First-principles data

- Al2PAs [Pmc21]: PBEsol mean electronic relative permittivity 8.982, long-wavelength refractive index (mean over directions) 2.997
- hcp Zn [P63/mmc]: PBEsol density of states within about 0.4 eV of the Fermi level 0.228 states/eV per atom
- ScAuGe [P4/nmm]: PBE lattice constant a 4.739 Å, lattice constant c 5.910 Å, density 7.871 g/cm³, mean distance to the nearest neighbour 2.783 Å, shortest distance between two atoms 2.764 Å
- hexagonal SrCuP [P63/mmc], point defect v_{P}^×, supercell size: 24 atoms, reference: pure elements: PET-OMAD-S (machine-learned potential) formation energy 3.72 eV
- Hf2CH [R-3m]: PBEsol lattice constant a 3.280 Å, lattice constant c 15.49 Å
- hexagonal WS2 [P63/mmc], 2D form, 1L: MACE-MPA-0+D3(BJ) (machine-learned potential) cleavage energy 0.54 J/m2
- Sb3GaSe2Te4, point defect v_{Te}^× (site 2 of 4) in a sheet, 20-site supercell: PBE height between the outermost atoms 7.371 Å, mean outward shift of the defect site's first shell of neighbours -0.059 Å, largest shift of a host atom 1.198 Å
- ZrTiO4 [C2/m], (100) surface, 12.1 Å film: MS2 electron affinity 4.01 eV
- trigonal WMo2CrN4(11-20) slab [P-3m1], thickness t = 7.0 Å: PBE (remark: doubtful) density of states within about 0.2 eV of the Fermi level 0.654 states/eV per atom
- thortveitite-type Mg2As2O7 [C2/m], (110) surface, 5.2 Å film: PBE ionization energy 7.62 eV
- In2Al3As5 [Imm2]: MACE-MPA-0 (machine-learned potential) shear modulus (Hill average) 27.58 GPa, Young's modulus (Hill average) 72.62 GPa, highest zone-centre vibration of the computed cell 344.4 cm⁻¹, Poisson's ratio (Hill average) 0.317, Vickers hardness (empirical estimate) 4.164 GPa, longitudinal speed of sound in a polycrystal 4.807 km/s
- InAlO3 [R32]: HSE06@PBE calculated band gap 4.16 eV